ZnBeS2(100) [Pna21, #33], 6.2 Å thick film | r2SCAN meta-GGA | IP: 6.52 eV
GaInAs2(110) [I-42d, #122], 10.4 Å thick film | HSEsol | calculated band-gap energy: 1.39 eV; vs experiment: bulk Ga0.5In0.5As (alloy, F-43m): band gap 0.81 eV
Al2BAs3(010) [Imm2, #44], 5.7 Å thick film | HSE06 hybrid DFT | IP: 4.92 eV
CdSr2As2(100) [Cmc21, #36], 8.8 Å thick film | DFT (PBEsol) | electron affinity: 3.32 eV
HfY2P3 [P-3m1, #164], neutral Y vacancy, 24-atom supercell | OFR2 | average DOS within approximately ±0.4 eV of the Fermi level: 0.217 states/eV per atom
Ru2BaGe2(100) [Fddd, #70], 11.0 Å thick film | r2SCAN+SOC (remark: doubtful: it includes the strain energy of another functional's geometry) | surface energy σ: 1.38 J/m^2
Mo3VTa2(101) [P4/mmm, #123], 9.0 Å thick film | HSE06 hybrid DFT (remark: doubtful: it includes the strain energy of another functional's geometry) | surface energy σ: 3.28 J/m^2
PtSnHfSe6 [Cm, #8] | HSE06+D3 | mean interlayer spacing ⟨d⟩: 6.235 Å
Ga3PAsSb [Pm, #6], Sn at the Ga position (site 6 of 6), 1-in-12 replacement | HSE06 hybrid DFT (remark: doubtful: it includes the strain energy of another functional's geometry) | ΔE_sub: 1.64 eV
fcc Ir [Fm-3m, #225], substitutional Y, 1-in-27 replacement | DFT (PBEsol) | ΔE_sub: -0.17 eV
SrCaAg2As2 [P-3m1] | DFT (PBEsol) (remark: without LO-TO splitting) | highest optical phonon frequency at Γ: 203 cm⁻¹
CrZnScO4 [Imma, #74], neutral Zn-on-Sc antisite defect, 28-atom supercell | r2SCAN meta-GGA | calculated width of the largest electronic gap close to E_F: 2.252 eV | calculated gap between the highest occupied and lowest unoccupied levels: 0.000 eV
LaSO(110) [Cmce, #64], 5.4 Å thick film | r2SCAN meta-GGA | average distance from each atom to its closest neighbor: 2.152 Å | geometric slab thickness excluding atomic radii: 4.497 Å | minimum interatomic distance: 2.103 Å
orthorhombic CuGeO3, Se at the Ge position, 12.5% Se substitution | Hartree-Fock (remark: not the ground state) | net μ_spin per cell: 8 Bohr magnetons | largest local spin magnetic moment μ_spin: 0.935 Bohr magnetons
hexagonal SnTi3(10-10), 15.2 Å thick film | HSE06 hybrid DFT | average DOS within approximately ±0.2 eV of the Fermi level: 0.801 states/eV per atom
Ni2CoVSi5 [Imm2, #44] | HSE06 hybrid DFT | average DOS within approximately ±0.2 eV of the Fermi level: 0.153 states/eV per atom
Ni5Fe3 [Cmmm, #65], Zn at the Ni position (site 2 of 3), 1-in-20 replacement | r2SCAN meta-GGA | average DOS within approximately ±0.4 eV of the Fermi level: 0.645 states/eV per atom | degree of spin polarisation around E_F: -57.97 % | net μ_spin per cell: 47.56 Bohr magnetons | largest local spin magnetic moment μ_spin: 3.015 Bohr magnetons
Ir3Nb2Mg [P4/mmm, #123] | rVV10 | average DOS within approximately ±0.2 eV of the Fermi level: 0.804 states/eV per atom
Ta2ScK3O9 [P-3m1, #164] | DFT (PBEsol) | average DOS within approximately ±0.4 eV of the Fermi level: 0.572 states/eV per atom
AlTi5Sb2 [I4/mcm, #140] | PET-OMAD-S (machine-learned potential) (remark: without LO-TO splitting) | highest optical phonon frequency at Γ: 446 cm⁻¹
GaIn7As7Sb [Cm, #8], neutral In-on-As antisite defect (site 5 of 5), vs. pure elements, 32 atoms/cell | BEEF-vdW (remark: doubtful: it includes the strain energy of another functional's geometry) | formation enthalpy: 2.11 eV
NbZrSb(100) [Pnma, #62], 14.7 Å thick film | mBEEF | average DOS within approximately ±0.2 eV of the Fermi level: 0.650 states/eV per atom
TaRuCu2 [I4/mmm], (100) surface, 5.4 Å film | HSE06 hybrid DFT | calculated band-gap energy: 0.00 eV
Sn3Au2 [R-3c, #167], Ag at the Au position, 1-in-12 replacement | r2SCAN meta-GGA | ΔE_sub: 0.65 eV
Zn7MgO8 [C2/m, #12], neutral O vacancy (site 1 of 4), vs. pure elements, 48 atoms/cell | DFT (PBEsol) | formation enthalpy: 4.69 eV
HgMnTe2(11-20) [R-3m, #166], 7.6 Å thick film | BEEF-vdW | average DOS within approximately ±0.2 eV of the Fermi level: 0.506 states/eV per atom | degree of spin polarisation around E_F: -14.00 % | largest local spin magnetic moment μ_spin: 3.500 Bohr magnetons
Ni3PtSr2Ge4 [P-4m2, #115], neutral Ge vacancy (site 2 of 3), 30-atom supercell | r2SCAN meta-GGA | mean outward NN displacement Δr around the defect: 0.098 Å | maximum host-atom displacement: 0.164 Å
MgCd3STe3 [R3m], (11-20) surface, 8.9 Å film | HISS | calculated smallest valence-to-conduction band gap at the same k-point: 2.773 eV
Sn3AlCa4 [C2/c, #15], Na at the Ca position, 1-in-16 replacement | r2SCAN meta-GGA (remark: doubtful) | ΔE_sub: 0.87 eV
SnHf4Ge [P4/mcc, #124], neutral H interstitial, vs. pure elements, 24 atoms/cell | DFT (PBEsol) | formation enthalpy: -1.05 eV
CaRu2O6 [P-31m], (11-20) surface, 7.8 Å film | r2SCAN meta-GGA | surface energy σ: 0.91 J/m^2
Ba2OsH6 [Fm-3m], (111) surface, 13.8 Å film | vdW-DF2 | surface energy σ: 0.52 J/m^2